First-principles data

At the scalar-relativistic PBE0 level, a neutral Ga atom interacting with a neutral Re atom in vacuum (lowest-lying state found, central collision (b = 0), energy in the centre-of-mass frame) (remark: not checked against measurements; lacks spin-orbit coupling, which matters here) shows a r_min at 1 eV of 1.915 angstrom, a r_min at 3 eV of 1.809 angstrom, a r_min at 10 eV of 1.617 angstrom, a r_min at 30 eV of 1.393 angstrom and a r_min at 100 eV of 1.118 angstrom.

According to HSE, a Si atom (bonded to 3 N at 1.70 Å; 2.1 Å from the defect's centre; 1.0 Å into the amorphous Si3N4 from the interface at the N face (000-1) of Al0.25Ga0.75N) at an N vacancy (charge +3; 1.8 Å into the amorphous Si3N4 from the interface at the N face (000-1) of Al0.25Ga0.75N) in a stack of slab of Al0.25Ga0.75N with Si3N4-covered polar faces (remark: one small model of the interface) has an IAO atomic charge of silicon in the electronic ground state of 1.48 e.

According to r²SCAN, a Zn atom (neighbours O at 1.88, 1.91, 1.92 and 2.07 Å; nearest metal Zn at 2.89 Å; 2.64 Å from the defect) at an O vacancy (charge +1; the missing O was bonded to 1 In, 1 Ga and 2 Zn; nearest metals In at 1.7 Å, Ga at 2.0 Å, Zn at 2.3 Å, Zn at 2.6 Å and Ga at 3.5 Å) in InGaZnO4 quenched into the amorphous state at 3 K ps⁻¹ (remark: a learned potential made the glass; this form is never the stable one in HSE06) has a l = 0 component of the spin population in the atom's PAW augmentation sphere of -0.002 electrons, a l = 1 projected spin population in the atom's PAW augmentation sphere of -0.001 electrons and a d-orbital spin population in the atom's PAW sphere of 0.006 electrons.

According to r²SCAN+rVV10, a free-standing (010) slab of monoclinic (P21/c) HfO2 with 6 cation layers (HCl adsorbed on both faces, 2 per 26 Å² on each) (remark: not checked against measurements) has a surface stress along the 5.09 Å cell edge (tensile positive) of -3.46 N/m, a transverse surface stress (90° to the 5.09 Å cell axis, tensile > 0) of -2.63 N/m and an absolute off-diagonal component of the surface stress tensor, with one axis along the 5.09 Å cell edge of 0.53 N/m.